{"compound": "rhombohedral Sc3Al2GaN6", "space_group": "R3", "system": "neutral N vacancy (site 2 of 4), 24-atom cell", "method": "DFT-r2SCAN", "net spin magnetisation per cell [μ_B]": 1, "largest single-site spin moment (m_max) [μ_B]": 0.076}
{"compound": "orthorhombic ordered NbAs0.5P0.5", "space_group": "Imm2", "system": "(010) facet, 6.9 Å film", "method": "DFT-PBE", "E_surf [J m-2]": 2.4}
{"compound": "Al4Ga2Te3Se3", "system": "sheet", "method": "DFT-HSE06", "calculated largest gap near EF [eV]": 2.434, "calculated E_gap (HOMO-LUMO) [eV]": 2.434}
{"compound": "WSSe", "system": "neutral S vacancy in a sheet, 36-atom cell, from the pure elements", "method": "DFT-PBE", "energy of formation [eV]": 3.1}
{"compound": "rhombohedral C", "space_group": "R-3m", "system": "N on a lattice site (site 2 of 2), 1 in 64", "method": "DFT (LDA)", "remark": "doubtful: it includes the strain energy of another functional's geometry", "substitution energy E_sub [eV]": 0.1}
{"compound": "zincblende Si0.5Ge0.5", "system": "(110) facet, 7.9 Å film, hydrogen-capped", "method": "DFT (LDA)", "valence band maximum below the vacuum level [eV]": 4.4}
{"compound": "cubic MnPtSb", "space_group": "F-43m", "experiment": "ordered moment 4.02 μB (half-Heusler, for Mn, spin moment only, XMCD sum rules)", "method": "DFT-PBEsol", "N(E) within ~0.2 eV of EF [states/eV per atom]": 0.310, "⟨vF⟩ [10⁵ m/s]": 7.113, "near-EF spin polarization [%]": 58.42, "largest single-site spin moment (m_max) [μ_B]": 4.093}
{"compound": "tetragonal Zr3VN4", "space_group": "P4/mmm", "system": "vanadium-site Pb, 1 in 4", "method": "PET-OMat-S (machine-learned potential)", "substitution energy E_sub [eV]": 4.0}
{"compound": "rhombohedral In", "space_group": "R-3m", "experiment": "In (I4/mmm): band gap 0 eV (a metal, no gap)", "method": "DFT-PBEsol", "calculated band-gap energy [eV]": 0.0}
{"compound": "orthorhombic SiC", "space_group": "Imm2", "system": "Si-site Ga (site 2 of 3), 1 in 15", "method": "DFT-PBE", "substitution energy E_sub [eV]": 1.0}
{"compound": "monoclinic Al5InP4As2", "space_group": "Cm", "method": "DFT-PBE", "density [g/cm³]": 3.205, "⟨dNN⟩ [angstrom]": 2.423, "lattice parameter along the a axis [angstrom]": 20.78, "b lattice parameter [angstrom]": 3.995, "lattice constant c [angstrom]": 6.925, "conventional unit-cell parameter β [degrees]": 109.4}
{"compound": "ordered Sn0.5Ge0.5O", "system": "2D slab", "method": "BLYP", "remark": "doubtful: it includes the strain energy of another functional's geometry", "enthalpy of mixing from the two-dimensional end members SnO and GeO of the same structure type [meV/atom]": 16.23}